Simulation summary

| Compound | Space group | Method | Bulk modulus B_0 [GPa] |
|---|---|---|---|
| W₃Ta₅ | Cmm2 | EAM (force field) | 230 |
| InGaAlP₃ | Cm | PBEsol | 79 |
| La2RuAlO6 | P4/mmm | MACE-MPA-0 (machine-learned potential) | 207 |
| YIn4N5 | I4/m | PET-OMAD-S+D3(BJ) (machine-learned potential) | 176 |
| HfTa2CN2 | P3m1 | PET-OMAD-S (machine-learned potential) | 276 |
| ZrVCN | P4/mmm | MACE-MPA-0 (machine-learned potential) | 266 |
| TiCoCu₂Al₂ | Amm2 | PET-OMat-S (machine-learned potential) | 133 |
| CoPtCu | P3m1 | EAM (force field) | 169 |